formula & symmetry & system & method & remark & formation energy per atom [eV atom⁻¹] \\
\hline
Lu2Zr3Al3 & Amm2 & - & DFT (PBE) & - & -0.12 \\
Ba3Ti2SnO9 & P4/mmm & - & optB88-vdW & - & -3.21 \\
Sr2HfSnO6 & P4/mcc & - & MS2 & doubtful: it includes the strain energy of another functional's geometry & -3.02 \\
InGaSSe & P-6m2 & - & DFT (LDA) & doubtful: it includes the strain energy of another functional's geometry & -0.56 \\
WP & P-6m2 & - & PET-OMat-S (machine-learned potential) & - & -0.42 \\
Na3VAs2Cl2 & Fmm2 & - & PET-OMat-S (machine-learned potential) & - & -0.77 \\
In2TeSe & R3m & - & RPBE & doubtful: it includes the strain energy of another functional's geometry & -0.39 \\
Cd2MnFeF10 & P2_1/c & - & PBE+U & - & -2.62 \\
VSnPtSe6 & P3m1 & - & DFT (r2SCAN) & doubtful: it includes the strain energy of another functional's geometry & -0.53 \\
AlGaP2 & P-4m2 & P-4m2 site ordering, fraction of unlike pairs = 22% & SevenNet-l3i5 (machine-learned potential) & - & -0.53 \\
MnSb2Se4 & C2/m & ferromagnetic configuration & optB88-vdW & doubtful: it includes the strain energy of another functional's geometry & -0.31 \\
Sn2PbSi & P3m1 & - & LAK & doubtful: it includes the strain energy of another functional's geometry & 0.25 \\